Simulation summary

- gaseous VC12H28O4 in the saturated vapor over solid V2(OiPr)8, molecular crystal, space group P-1, Z = 1 in the primitive cell: rev-vdW-DF2 (remark: this method missed its lab check on differences between like compounds; melting and decomposition are ignored; this method overstates metal-organics' vapor pressures, on average over tenfold; this functional's sublimation energies depend on the pseudopotentials) vapour-phase mole fraction at the temperature where the vapour pressure reaches 1 Torr 1
- gaseous Cd2Br4 in the saturated vapor over solid CdBr2, layered structure, space group R-3m, 1 formula unit per primitive cell: PBE0-D4//rev-vdW-DF2 (remark: the same calculation in rev-vdW-DF2 missed its lab check on differences between like compounds; melting and decomposition are ignored; the volume may be wrong, to judge by measurements) vapour-phase mole fraction at the temperature where the vapour pressure reaches 1 Torr 0.0042
- gaseous CuC7H12N3 in the saturated vapor over solid Cu2(C7H12N3)2 (C7H12N3 has SMILES C1CN=C2[N-]CCCN2C1), molecular solid crystallizing in P21/c, primitive cell containing 2 formula units: rev-vdW-DF2 (remark: this method missed its lab check on differences between like compounds; melting and decomposition are ignored; this method overstates metal-organics' vapor pressures, on average over tenfold; this functional's sublimation energies depend on the pseudopotentials) vapour-phase mole fraction at the temperature where the vapour pressure reaches 1 Torr 9.8e-14